Simulation summary

Co2AlGe (P4/mmm, No. 123) was studied in GAM, where its lowest optical phonon at the zone centre (negative if imaginary) equals 162.7 cm⁻¹.

Within HSE, V7Cr (I4/mmm, No. 139) (-1.5% (001) biaxial strain) is found to have a lowest optical phonon at the zone centre (negative if imaginary) of 106.1 cm⁻¹.

Within MACE-MPA-0 (machine-learned potential), K2BaSnI6 (R3, No. 146) (ε_[11-20] = -1.6%, uniaxial) is found to have a lowest optical phonon at the zone centre (negative if imaginary) of 27.10 cm⁻¹.

Y3AsTe2 (P-3m1, No. 164) was studied in HSE, where its lowest optical phonon at the zone centre (negative if imaginary) equals 83.39 cm⁻¹.

SiPtO4 (P2/m, No. 10) was studied in GGA-PBEsol, where its lowest optical phonon at the zone centre (negative if imaginary) equals 102.4 cm⁻¹.

Within SevenNet-l3i5 (machine-learned potential), Al7N2P5 (R3m, No. 160) is found to have a lowest optical phonon at the zone centre (negative if imaginary) of 58.21 cm⁻¹.

La2SSe2 (Immm, No. 71) was studied in PET-OMAD-S (machine-learned potential), where its lowest optical phonon at the zone centre (negative if imaginary) equals 53.43 cm⁻¹.

Within GGA-PBEsol, Zr3C2 (P-3m1, No. 164) is found to have a lowest optical phonon at the zone centre (negative if imaginary) of 124.6 cm⁻¹.

Within GGA-PBEsol, FeGe2 (I4/mcm) is found to have a lowest optical phonon at the zone centre (negative if imaginary) of 142.7 cm⁻¹.

Within PET-OMat-S (machine-learned potential), SrAg4P2 (R-3m, No. 166) is found to have a lowest optical phonon at the zone centre (negative if imaginary) of 44.54 cm⁻¹.

Within MACE-MPA-0 (machine-learned potential), RhPtAl2 (Cmmm, No. 65) (lattice fixed to that of RhNiAl2) is found to have a lowest optical phonon at the zone centre (negative if imaginary) of 129.9 cm⁻¹.

Within GGA-PBEsol, NiAs-type PtSn ((0001) plane strained biaxially by +1.5%, remaining dimensions unchanged) is found to have a lowest optical phonon at the zone centre (negative if imaginary) of 67.20 cm⁻¹.

Within HSE, Rb2PdF3Cl (Amm2, No. 38) ([001], [010] shear strain component = +4.5%) is found to have a lowest optical phonon at the zone centre (negative if imaginary) of 55.96 cm⁻¹.

SrTiPt (P4/nmm, No. 129) was studied in HSE12s, where its lowest optical phonon at the zone centre (negative if imaginary) equals 79.38 cm⁻¹.

Within GGA-PBEsol, CaRh2O6 (P-31m, No. 162) is found to have a lowest optical phonon at the zone centre (negative if imaginary) of 151.1 cm⁻¹.

Within GGA-PBEsol, RaAg2Cl6 (Immm, No. 71) is found to have a lowest optical phonon at the zone centre (negative if imaginary) of 42.23 cm⁻¹.